Computed values

r2SCAN+rVV10 gives a sheet of alpha-V2O5 (space group Pmmn) (1 layer) a formation enthalpy of -2.4 eV per atom.